Computed values

Within ωB97M-V//ωB97X-D3(BJ), gaseous RhCp(NH3)⁻ (doublet, rearranged, anion of: ammine(cyclopentadienyl)rhodium) (remark: the ion is at best metastable) is found to have an electronic energy of the S = 3/2 state relative to the S = 1/2 state of 0.25 eV. the gas-phase dissociative ionization e⁻ + MeNHNH2 → NHMe⁺ (rearranged) + NH2 + 2 e⁻ (parent molecule: methylhydrazine) was studied in B2GP-PLYP-D3(BJ)//ωB97X-D3(BJ) (remark: this method's mean absolute error is over its lab check's limit), where its E_th (thermochemical, 0 K) equals 8.54 eV.